Simulation summary

According to HISS, a neutral vacant Ta site (Va_Ta) in Ca2TaPt3Si4 [P-4m2, #115] (supercell of 40 atoms) has a near-Fermi-level density of states (DOS, window half-width ≈ 0.4 eV) of 0.316 states/eV per atom.

At the EAM (force field) level, TiWCu (100) [P4/nmm, #129] (slab thickness = 7.8 Å) shows a γ_surf of 2.09 J/m^2.

According to HSE, In5Ge (100) [Cmmm, #65] (slab thickness = 10.6 Å) has a calculated band-gap energy of 0.00 eV.

At the DFT-LDA level, Ti3Ge (100) [Cmcm, #63] (slab thickness = 9.0 Å) shows a γ_surf of 2.60 J/m^2.

At the r²SCAN level, Li2TlI2Cl [I-42m, #121] shows a ΔHf of -1.41 eV per atom.

According to GGA-PBEsol, N incorporated on the B sublattice (N_B) in Sc2Rh5B2Si [P4/mbm, #127] (1 in every 8 substituted) has a near-Fermi-level density of states (DOS, window half-width ≈ 0.4 eV) of 0.325 states/eV per atom.

According to GW (G0W0@r2SCAN), the (100) surface of K2SnBr4 [C2/m] (6.2 Å film) has a calculated band-gap energy of 5.13 eV.

At the GGA-PBEsol level, a neutral V-on-Ta antisite (site 1 of 3) in Ta4NbVN6 [P-6] (36-atom cell) shows a near-Fermi-level density of states (DOS, window half-width ≈ 0.4 eV) of 0.201 states/eV per atom.

According to r2SCAN+SOC, YPt2Ge (110) [Pnma, #62] (slab thickness = 7.6 Å) has a near-Fermi-level density of states (DOS, window half-width ≈ 0.2 eV) of 0.438 states/eV per atom.

According to PBEsol+D3, Sn substituting for Ga (site 1 of 3) in InGa3S4 [R3m] (1 in 12) (remark: doubtful: it includes the strain energy of another functional's geometry) has an energy of substitution of 1.75 eV.

According to GGA-PBEsol, a neutral Ge-on-Ti antisite (Ge_Ti) (14-fold site) in Ti6IrGe2 [P-62m, #189] (supercell of 27 atoms) has a near-Fermi-level density of states (DOS, window half-width ≈ 0.4 eV) of 0.918 states/eV per atom.

At the r2SCAN+SOC level, BaMgAuGa2 (100) [Imm2, #44] (slab thickness = 8.9 Å) shows a near-Fermi-level density of states (DOS, window half-width ≈ 0.2 eV) of 0.688 states/eV per atom.

According to r²SCAN, the (11-20) surface of NbAuAl [P63/mmc] (4.4 Å film) has an electron work function of 4.75 eV.

At the rVV10 level, a two-dimensional structure of SnZnSSe [P3m1, #156] (1-layer slab) (remark: doubtful) shows an EA of 4.19 eV.

According to GGA-PBEsol, a neutral vacant Mg site (Va_Mg) (site 1 of 3) in Mg3Cd2HgS6 [Cm, #8] (pure-element reservoirs, 36-atom supercell) has a formation enthalpy of 5.98 eV.

According to GGA-PBEsol, ScMn2Al5 (100) [I4/mmm, #139] (slab thickness = 3.9 Å) has a spin polarization near EF of 2.49 % and a largest on-site spin moment of 3.126 Bohr magnetons.

According to DFT-LDA, a two-dimensional structure of W2SeTe3 [P21/m, #11] (2L) has a valence band maximum below the vacuum level of 4.77 eV.

At the r²SCAN level, Al incorporated on the Sn sublattice (Al_Sn) (site 2 of 2) in SnF3 [Fm-3m, #225] (1 in every 8 substituted) (remark: doubtful: it includes the strain energy of another functional's geometry) shows an energy of substitution of -3.38 eV.

According to HISS, the (100) surface of Sr2MgIn2 [P4/mbm] (7.9 Å film) has an electron work function of 2.63 eV.

At the GGA-PBEsol level, a neutral Sc-on-Cr antisite (Sc_Cr) in RbScCr2O8 [C2/m, #12] (pure-element reservoirs, 36-atom supercell) shows a formation enthalpy of 1.42 eV.

According to evGW0@r2SCAN, TlCl (001) [Fm-3m, #225] (slab thickness = 12.7 Å) has a calculated direct gap Eg,dir of 5.412 eV. As measured, bulk TlCl (Pm-3m) has a smallest direct gap of 3.42 eV.

At the r2SCAN+D3(BJ) level, RbBrF2 (11-20) [R-3m, #166] (slab thickness = 9.1 Å) shows a valence band maximum below the vacuum level of 6.45 eV.

According to r2SCAN+SOC, Cu substituting for Au in BaAu2Sn [R-3m] (1 in 16) (remark: doubtful: it includes the strain energy of another functional's geometry) has an energy of substitution of 0.59 eV.

At the r²SCAN level, Ag2CdAlTe4 [C2, #5] shows a lattice constant a of 9.023 Å, a b lattice parameter of 12.56 Å, a lattice parameter c of 6.382 Å, a ρ of 5.623 g/cm3, a mean nearest-neighbour (NN) spacing of 2.692 Å and a Cd–neighbour distance averaged over the 4 closest atoms of 2.825 Å.

At the PET-MAD-S 1.6 (machine-learned potential) level, the (11-20) surface of InBP2 [R3m] (7.3 Å film) shows a γ_surf of 0.24 J/m^2.

At the HSE03 level, Fe substituting for Ni (site 2 of 2) in α-NiMoO4 [C2/m] (1 in 4) shows a calculated largest gap near EF of 1.421 eV, a calculated energy gap between occupied and unoccupied states of 1.413 eV, a total spin magnetic moment of the cell of 10 Bohr magnetons and a largest on-site spin moment of 3.539 Bohr magnetons. As measured, undoped NiMoO4 (C2/m) has an optical gap of 2.81 eV (powder, UV-Vis diffuse reflectance).

At the HSE level, a neutral vacant Ir site (Va_Ir) in BaCaIr2N2 [P-4m2, #115] (pure-element reservoirs, 24-atom supercell) (remark: doubtful: it includes the strain energy of another functional's geometry) shows a formation enthalpy of 1.22 eV.

At the HISS+SOC level, BaAgBi (100) [P4/nmm, #129] (slab thickness = 7.5 Å) shows a valence band maximum below the vacuum level of 3.55 eV.

At the HSE level, Nb2MoZn (110) [P4/mmm, #123] (slab thickness = 4.6 Å) shows a calculated band-gap energy of 0.00 eV.

At the HSE level, the (010) surface of Sc5ZrP6 [C2/m] (16.7 Å film) shows an electron work function of 3.80 eV.

At the HSE level, vanadium incorporated on the Sn sublattice in Cu2CoSnSe4 [I-42m, #121] (1 in every 4 substituted) (remark: doubtful: it includes the strain energy of another functional's geometry) shows an energy of substitution of -0.61 eV.

According to GGA-PBEsol, the (010) surface of Sc2NiAs [Amm2] (3.7 Å film) has an electron work function of 3.32 eV.